## CoV2Se4 (cobalt vanadium selenide) [C2/m, #12], (2 0 -1) surface, Se-terminated, with VSe beneath
r2SCAN results
on-site magnetic moment μ of the outermost V atoms: 1.49 Bohr magnetons
on-site magnetic moment μ of the outermost Co atoms: 2.28 Bohr magnetons